RhGeS (space group P21) by r2SCAN (remark: signs depend on the cell's orientation) → piezoelectric stress coefficient (e14) -0.01 C/m², piezoelectric stress coefficient (e16) -0.08 C/m², piezoelectric stress coefficient (e21) -0.06 C/m², piezoelectric stress coefficient (e22) -0.20 C/m², piezoelectric stress coefficient (e23) -0.01 C/m², piezoelectric stress coefficient (e25) 0.15 C/m²